First-principles data

Task: estimate the BEEF-vdW, on RPBE's structures result for the (061) surface of Hf3Zr6N (Cmc21) (slab: large).
Answer: ΔE_ads of F* (DFT, BEEF-vdW) -3.024 eV